Calculated properties

α-cristobalite SiO2(101) with 4.9 single silanols per nm², reaction O-H* + SiH2Me2 → O-SiHMe2* + H2 (first ligand exchange), 1.63 nm² cell by HSE06-D3(BJ)//r2SCAN+rVV10 → lowest unoccupied eigenvalue of the final-state slab (E_vac = 0, any gas-phase product removed) -1.24 eV
Si(111):Br (1 Br per top Si), etch step (*Si)3SiBr + MeOH(g) → (*Si)3Si(OCH3) + HBr(g) (MeOH replacing Br), A_cell = 1.15 nm² by HSE06-D3(BJ)//r2SCAN+rVV10 (remark: its k-points omit Γ, so the gap may be too wide) → lowest unoccupied orbital energy ε_LUMO of the slab relative to E_vac (post-step, any volatile product removed) -4.06 eV